We ran HSE06-D3(BJ)//r²SCAN+rVV10 on the etch step (*O)SiF3 + HF(g) + NH3(g) → *OH + NH3(g) + SiF4(g) (HF breaking the last Si-O back bond, with NH3 as the proton's relay; once the site has reacted with 2 HF) on α-quartz SiO₂(10-10) surface with 7.6 vicinal Si-OH groups per nm² (1.31 nm² surface cell) (remark: not checked against measurements; a better way to the gas may need less) and found that its energy change on desorption of both gaseous product molecules is 1.05 eV.
We ran rev-vdW-DF2//r²SCAN+rVV10 on the etch step *Hf + *OH + HF(g) + HF(g) → *Hf-F + HF(g) + H2O(g) (HF turning OH into H2O, with a second HF as the proton's relay) on hydroxylated monoclinic HfO2(-111), with 2.3 terminal OH and 2.3 bridging OH per nm² (1.31 nm² cell) (remark: not checked against measurements; a better way to the gas may need less) and found that its energy required to desorb both product molecules into the gas phase is 2.17 eV.